Computed values

We ran r²SCAN+rVV10 on F-substituted (6.1 N per nm², 3 F per N removed) GaN(10-10) with one F atop each top Ga and one H atop each top N (0.99 nm² surface cell) and found that its valence band maximum of the slab's upper half relative to vacuum is -8.77 eV and its lowest unoccupied state in the upper half of the slab, referenced to the vacuum level is -5.54 eV.